DFT results

amorphous InGaZnO4 (cooled at 270 K/ps), O atom (bonded to 2 In, 1 Ga and 1 Zn; 3.43 Å from the defect) at an O vacancy holding two H (charge 0; as two H on metals; the missing O was bonded to 1 In, 1 Ga and 2 Zn; nearest metals Ga at 1.9 Å, Zn at 2.1 Å, Zn at 3.1 Å, In at 3.3 Å and In at 3.4 Å) by HSE06 on r2SCAN geometries (remark: such values missed their lab check; a learned potential made the glass; includes a lasting rearrangement of the glass) => ¹⁷O C_Q 3.02 MHz